Computed values

compound  space group  case  theory  remark  Ea for diffusion at constant cv [eV]
Ta2C  P-3m1  titanium diffusing by the vacancy mechanism, on the Ta sublattice, in a pair with one Ta vacancy  optB86b-vdW on r2SCAN geometries  the same calculation in r2SCAN missed its lab check  3.09
Mo2C  Pbcn  Pd migration by the vacancy mechanism, on Mo's site, paired with a vacancy of Mo, axes a < c < b  DFT (r2SCAN)  this method missed its lab check  2.38
TiSi  Pnma  aluminum diffusing by the vacancy mechanism, on the Si site, paired with a V_Si, axes b < c < a  PBEsol on r2SCAN geometries  the same calculation in r2SCAN missed its lab check  2.92
MoP  P-6m2  manganese diffusing by the vacancy mechanism, on the P sublattice, in a pair with one P vacancy  PBEsol on r2SCAN geometries  the same calculation in r2SCAN missed its lab check; an upper bound  1.79